Computed values

| compound | symmetry | theory | ⟨ε2^inter⟩ (800–2500 nm) |
|---|---|---|---|
| face-centered cubic elemental tin | - | DFT-r2SCAN | 26 |
| Ti2AlO | P63/mmc | DFT-r2SCAN | 28 |
| Fe7SnN2 | P4/mmm | DFT-r2SCAN | 44 |
| Pd3B | Imm2 | DFT-r2SCAN | 37 |